Simulation summary

Calculations on Co2GeTe5 [P2/m, no. 10] with r2SCAN+rVV10 yield a ΔEf of -0.06 eV/atom.

With DFT (r2SCAN), we obtain for PrZn3MnN4 [P-42m, no. 111] a ΔEf of -0.30 eV/atom.